According to HSE06, CoZnSi (P2₁/m, monoclinic) has a density of states within about 0.2 eV of the Fermi level of 0.302 states/eV per atom. At the OFR2 level, YRhC2 (Amm2) shows a density of states within about 0.2 eV of the Fermi level of 0.202 states/eV per atom. At the r2SCAN level, B₂NSb (R3m, rhombohedral) shows a density of states within about 0.2 eV of the Fermi level of 0.129 states/eV per atom. At the HISS+SOC level, MgAu2Al (P63/mmc) shows a density of states within about 0.2 eV of the Fermi level of 0.182 states/eV per atom. At the HSE06 level, Ir2PdLi3 (Cmmm) shows a density of states within about 0.2 eV of the Fermi level of 0.559 states/eV per atom. At the PBEsol level, HfAu (Pmma, orthorhombic) shows a density of states within about 0.2 eV of the Fermi level of 0.999 states/eV per atom, a mean Fermi velocity of 3.533 10⁵ m/s, a Drude plasma energy (mean over directions) of 4.867 eV and a resistivity times mean free path, ρλ (mean over directions) of 9.581 10⁻¹⁶ Ω m². According to r2SCAN+rVV10, ZrSi₂Ge (I4/mmm, tetragonal) (same cell size and shape as ZrGa₂Ge) has a density of states within about 0.2 eV of the Fermi level of 0.498 states/eV per atom and a mean Fermi velocity of 6.308 10⁵ m/s. At the LDA (VWN) level, Ta₂NbMoC₃ (R3m, rhombohedral) shows a density of states within about 0.2 eV of the Fermi level of 0.448 states/eV per atom. At the AM05 level, AlIn₂Se₂S₂ (C2/m, monoclinic) shows a density of states within about 0.2 eV of the Fermi level of 0.228 states/eV per atom. According to PBEsol, Sc₃GaO (Pm3̄m, cubic) has a density of states within about 0.2 eV of the Fermi level of 0.579 states/eV per atom, a shear modulus (Hill average) of 74.72 GPa, a Young's modulus (Hill average) of 184.1 GPa, an elastic constant C11 of 225.3 GPa, an elastic constant C12 of 59.14 GPa and an elastic constant C44 of 69.61 GPa. According to PBEsol, CdAu₅Al (P4/mmm, tetragonal) has a density of states within about 0.2 eV of the Fermi level of 0.306 states/eV per atom. According to r2SCAN, TaMnIrNi (Pmmm, orthorhombic) has a density of states within about 0.2 eV of the Fermi level of 0.501 states/eV per atom, a mean Fermi velocity of 4.158 10⁵ m/s, a spin polarisation near the Fermi level of -74.45 % and a largest spin moment on one atom of 3.172 μB. At the LDA level, VZrPtS₆ (P3m1, trigonal) shows a density of states within about 0.2 eV of the Fermi level of 0.325 states/eV per atom, a spin polarisation near the Fermi level of 72.54 % and a largest spin moment on one atom of 1.071 μB. At the HSE06 level, B19 TiPd (Pmma) shows a density of states within about 0.2 eV of the Fermi level of 0.782 states/eV per atom and a mean Fermi velocity of 3.855 10⁵ m/s. At the LDA level, PdPtSb₂ (P3̄m1, trigonal) shows a density of states within about 0.2 eV of the Fermi level of 0.497 states/eV per atom. At the PBEsol+SOC level, Co₃RuGeSi₃ (R3, rhombohedral) shows a density of states within about 0.2 eV of the Fermi level of 0.583 states/eV per atom, a largest spin moment on one atom of 0.284 μB and a largest orbital moment on one atom, in size of 0.012 μB.